First-principles data

| Formula | Space group | Theory | Result |
|---|---|---|---|
| Ca2PbBr6 | C2/m | r2SCAN+rVV10 shifted to the HSE06 gap | refractive index at long wavelengths 1.93; electronic permittivity 3.71; refractive index at 589 nm 1.99; birefringence at long wavelengths 0.069; birefringence at 589 nm 0.077; Abbe number 22 |
| Ba3ScAs3 | P2_1/c, #14 | r2SCAN+rVV10 shifted to the HSE06 gap | refractive index at long wavelengths 2.73; electronic permittivity 7.47; refractive index at 589 nm 3.51; birefringence at long wavelengths 0.101; birefringence at 589 nm 0.466; onset of direct absorption at 1 per μm 1.97 eV |